DFT results

crystal & space group & case & theory & remark & result \\
\hline
aluminium nitride & P63mc, #186 & periodically ordered alloy containing 1 Ga_Al per 4 Al lattice sites, wurtzite, charge-neutral Al3GaN4 cell, space group P3m1, Ga occupying entire (0001) planes, (10-10)[-12-10] shear with all other stress components relaxed & HSE06 on r2SCAN geometries & not checked against measurements; earlier instabilities weren't tested & ideal shear strength τ_max (estimated at the strain where the r2SCAN stress peaks) 19.9 GPa \\
elemental silicon & Fd-3m, #227 & periodically ordered alloy containing 1 Zn_Si per 16 Si lattice sites, cell formula Si15Zn, SG F-43m, charge 0, shear plane (111), shear direction [11-2], other σij = 0 & RPBE & not checked against measurements; earlier instabilities weren't tested & theoretical shear strength at the first true-stress peak 6.62 GPa; engineering shear strain at peak shear stress 31.5 %; relative change in theoretical shear strength compared with the undoped material -15.2 % \\